DFT results

trigonal ordered GaTe₀.₂₅Se₀.₅S₀.₂₅ (P3m1, #156), 12% unlike-species pairs, P3m1 ordering
functional: PET-OMAD-S+D3(BJ) (machine-learned potential)
energy relative to the P3m1 order with 25% unlike pairs: 0.007 meV/atom

trigonal Zn₂MnMg₃O₆ (P3m1, #156), 0% unlike-species pairs, P3m1 ordering
functional: GGA-PBE
remark: doubtful: it includes the strain energy of another functional's geometry
energy relative to the P3m1 order with 25% unlike pairs: -0.568 meV/atom

trigonal ordered GaSb₀.₅As₀.₅ (P3m1, #156), 38% unlike-species pairs, P3m1 ordering
functional: GGA-PBE
remark: doubtful: it includes the strain energy of another functional's geometry
energy relative to the P3m1 order with 25% unlike pairs: 1.213 meV/atom

trigonal Zn₂Cd₃MgO₆ (P3m1, #156), 12% unlike-species pairs, P3m1 ordering
functional: PBE+D4
remark: doubtful: it includes the strain energy of another functional's geometry
energy relative to the P3m1 order with 25% unlike pairs: -1.060 meV/atom

trigonal ordered Hg₀.₅Zn₀.₅Se (P3m1, #156), 12% unlike-species pairs, P3m1 ordering
functional: r²SCAN
energy relative to the P3m1 order with 25% unlike pairs: -1.232 meV/atom

trigonal Al₂GaIn₃N₆ (P3m1, #156), 12% unlike-species pairs, P3m1 ordering
functional: SCAN
remark: doubtful: it includes the strain energy of another functional's geometry
energy relative to the P3m1 order with 25% unlike pairs: -2.346 meV/atom

trigonal ordered In₀.₅Al₀.₅N (P3m1, #156), 50% unlike-species pairs, P3m1 ordering
functional: HSE
remark: doubtful: it includes the strain energy of another functional's geometry
energy relative to the P3m1 order with 25% unlike pairs: -0.477 meV/atom

trigonal ordered PtS₀.₇₅Se₁.₂₅ (P3m1, #156), 38% unlike-species pairs, P3m1 ordering
functional: PET-OMat-S (machine-learned potential)
remark: doubtful: it includes the strain energy of another functional's geometry
energy relative to the P3m1 order with 25% unlike pairs: 2.326 meV/atom

HfTaCN (P3m1), P3m1 order with 62% unlike pairs
functional: PET-OMAD-S (machine-learned potential)
energy relative to the P3m1 order with 25% unlike pairs: -3.993 meV/atom

Mg3Zn5O8 (P3m1), P3m1 order with 38% unlike pairs
functional: PBEsol+D3(BJ)
remark: doubtful: it includes the strain energy of another functional's geometry
energy relative to the P3m1 order with 25% unlike pairs: -2.058 meV/atom

trigonal ordered Ga₀.₃₇₅Al₀.₆₂₅As (P3m1, #156), 12% unlike-species pairs, P3m1 ordering
functional: MACE-MPA-0+D3(BJ) (machine-learned potential)
energy relative to the P3m1 order with 25% unlike pairs: 0.078 meV/atom

TaSiC2 (P3m1), P3m1 order with 38% unlike pairs
functional: GGA-PBE
energy relative to the P3m1 order with 25% unlike pairs: 47.59 meV/atom

trigonal TiSiC₂ (P3m1, #156), 12% unlike-species pairs, P3m1 ordering
functional: r²SCAN
remark: doubtful: it includes the strain energy of another functional's geometry
energy relative to the P3m1 order with 25% unlike pairs: -18.29 meV/atom

trigonal ordered In₀.₅Sc₀.₅N (P3m1, #156), 38% unlike-species pairs, P3m1 ordering
functional: LDA
energy relative to the P3m1 order with 25% unlike pairs: 11.20 meV/atom

trigonal ordered Ga₀.₅Al₀.₅N (P3m1, #156), 12% unlike-species pairs, P3m1 ordering
functional: RPBE+D3
remark: doubtful: it includes the strain energy of another functional's geometry
energy relative to the P3m1 order with 25% unlike pairs: -0.313 meV/atom

trigonal HfSSe (P3̄m1, #164), 25% unlike-species pairs, P3̄m1 ordering
functional: PBE+D3(BJ)
energy relative to the P3m1 order with 25% unlike pairs: -2.775 meV/atom

hexagonal ordered Cd₀.₅Zn₀.₅S (P6₃mc, #186), 50% unlike-species pairs, P3m1 ordering
functional: r²SCAN
energy relative to the P3m1 order with 25% unlike pairs: 0.247 meV/atom

trigonal ordered InTe₀.₂₅Se₀.₅S₀.₂₅ (P3m1, #156), 0% unlike-species pairs, P3m1 ordering
functional: PBE+D3(BJ)
energy relative to the P3m1 order with 25% unlike pairs: 0.720 meV/atom

trigonal ordered InTe₀.₅Se₀.₂₅S₀.₂₅ (P3m1, #156), 12% unlike-species pairs, P3m1 ordering
functional: PBE+D3(BJ)
energy relative to the P3m1 order with 25% unlike pairs: -0.708 meV/atom

orthorhombic MoNbCN (Pmn2₁, #31)
functional: SevenNet-l3i5 (machine-learned potential)
energy relative to the P3m1 order with 25% unlike pairs: -2.710 meV/atom

hexagonal ordered ZnS₀.₅Te₀.₅ (P6₃mc, #186), 50% unlike-species pairs, P3m1 ordering
functional: GGA-PBE
energy relative to the P3m1 order with 25% unlike pairs: 4.116 meV/atom

SnSiC2 (P3m1), P3m1 order with 38% unlike pairs
functional: GGA-PBE
remark: doubtful: it includes the strain energy of another functional's geometry
energy relative to the P3m1 order with 25% unlike pairs: -6.958 meV/atom

trigonal ordered Ga₀.₆₂₅Al₀.₃₇₅As (P3m1, #156), 12% unlike-species pairs, P3m1 ordering
functional: r²SCAN
remark: doubtful: it includes the strain energy of another functional's geometry
energy relative to the P3m1 order with 25% unlike pairs: -0.588 meV/atom

trigonal HfSiC₂ (P3m1, #156), 38% unlike-species pairs, P3m1 ordering
functional: optB88-vdW
energy relative to the P3m1 order with 25% unlike pairs: 23.96 meV/atom